When Ta$_{2}$ReRu (space group Fm$\bar{3}$m) is calculated with r2SCAN, the mean atomic volume is 15.9 Å3/atom.
When HfSn(PO$_{4}$)$_{2}$ (space group C2) is calculated with PBE, the mean atomic volume is 16.4 Å3/atom.
When Mn$_{2}$FeAsO$_{8}$ (space group Cmmm) is calculated with r2SCAN+U, the mass per unit volume is 5.37 g/cm3 and the E$_{hull}$ (compound itself excluded from the hull) is 22 meV per atom.
When Zr$_{4}$Rh$_{7}$Si$_{6}$ (space group Im$\bar{3}$m) is calculated with r2SCAN, the mass per unit volume is 8.03 g/cm3, the E$_{hull}$ (compound itself excluded from the hull) is 7 meV per atom, the atomization energy per atom is 6.30 eV/atom and the D(E$_{F}$) is 0.32 per eV per atom.
When BaMnBiF (space group P4/nmm) is calculated with r2SCAN, the enthalpy of formation is -1.96 eV/atom.
We ran r2SCAN on PbMg(TeO$_{3}$)$_{2}$ (space group R$\bar{3}$) and found that its enthalpy of formation is -1.32 eV/atom.
When calcite-type titanium borate (kelvin: 600) is calculated with PBEsol+DMFT on the frontier bands at 600 K, paramagnetic, the paramagnetic gap from DMFT on the frontier bands is 3.0 eV, the long-lived local moment along one axis from paramagnetic DMFT on the frontier bands is 1 μB and the z component of the instantaneous local moment in frontier-band DMFT is 1 μB.
We ran r2SCAN+rVV10 on MgAu2O6 (space group P-31m) and found that its compression modulus is 65 GPa.
We ran PBEsol on Rb$_{2}$Na$_{3}$(N$_{3}$)$_{5}$ (space group P$\bar{1}$) and found that its enthalpy of formation is -0.16 eV/atom.
We ran PBE on Y$_{7}$Pt$_{3}$ (space group P6$_{3}$mc) and found that its mass per unit volume is 7.44 g/cm3, its E$_{hull}$ (compound itself excluded from the hull) is 18 meV per atom, its atomization energy per atom is 5.42 eV/atom and its D(E$_{F}$) is 1.52 per eV per atom.
When Gd$_{2}$Pd$_{4}$PtHg (space group Cmmm) is calculated with r2SCAN, the enthalpy of formation is -0.83 eV/atom.
We ran PBE on sodium tetrachloroberyllate (Na$_{2}$BeCl$_{4}$) (space group P2$_{1}$/m) and found that its magnetization M is 0.00 μ_B/atom.